Simulation summary

Calculations on strontium mononitride [C2/m] with GGA-PBEsol yield a density of states within about 0.2 eV of the Fermi level of 0.521 states/eV per atom. With HSE, we obtain for neutral antisite arsenic on the phosphorus sublattice (site 3 of 3) in Ga3Al3P5As [P2] (24-site supercell) a theoretical widest gap near the Fermi level of 2.060 eV and a theoretical gap between filled and empty levels of 2.060 eV. Calculations on Ti4Nb4Mo7Pb [Imma] (far pair) with HSE (remark: doubtful: it includes the strain energy of another functional's geometry) yield an interaction energy of the pair (negative for attraction) of 0.678 eV. Calculations on the (100) surface of Zr8Au [I4/mmm] (9.5 Å film) with mBEEF yield a density of states within about 0.2 eV of the Fermi level of 1.271 states/eV per atom. With vdW-DF3-opt1, we obtain for a neutral In vacancy (site 2 of 4) in In2AlPSb2 [P3m1] (48-atom cell, from the pure elements) (remark: doubtful: it includes the strain energy of another functional's geometry) a defect formation energy of 2.15 eV. Calculations on the (0 0 1) surface of NaRuPb2O6 [P2_1/c] (4.0 Å slab) with r²SCAN yield a mean distance to the nearest neighbour of 1.977 Å, a distance between the film's outermost nuclei of 3.482 Å and a shortest distance between two atoms of 1.766 Å. With GGA-PBEsol, we obtain for the (100) surface of MgZn2S3 [Cmc21] (11.6 Å film) a surface energy of 0.47 J/m2. Calculations on the (0 0 1) surface of MgRh4Se8 [F-43m] (5.2 Å slab) with r²SCAN yield a work function of 5.09 eV. With r²SCAN, we obtain for fluorine-site bromine (next to 2 Cu) in CuHgF5 [P-1] (site fraction 1/20) (remark: doubtful: it includes the strain energy of another functional's geometry) a substitution energy of 2.04 eV. Calculations on a neutral tellurium vacancy in In2STe2 [Fdd2] (30-site supercell) with DSH yield a theoretical widest gap near the Fermi level of 2.079 eV and a theoretical gap between filled and empty levels of 2.079 eV. Calculations on a sheet of InGaSSe [P3m1] (4 layers) with HSE06+D3 yield a theoretical smallest direct gap of 1.754 eV and a hole mass (harmonic mean over directions) of 4.251 m_e. With GGA-PBEsol, we obtain for the (10-10) surface of YPd2Si [P6_3/mmc] (7.3 Å slab) a surface energy of 1.87 J/m2.